TlOsOCl4 (C2/m) | r2SCAN+rVV10 | sizes of spin moments (with spin-orbit coupling, Os): 0.68 μB
PuWB4 (Pbam) | r²SCAN | sizes of spin moments (with spin-orbit coupling, Pu): 4.07 μB
AmCmZr2O7 (Imma) | r²SCAN | sizes of spin moments (with spin-orbit coupling, Am): 5.23 μB | sizes of spin moments (with spin-orbit coupling, Cm): 6.20 μB | net spin moment (with spin-orbit coupling): 0.98 μB per formula unit
Ba2NpO5 (C2/c) | r²SCAN | sizes of spin moments (with spin-orbit coupling, Np): 0.90 μB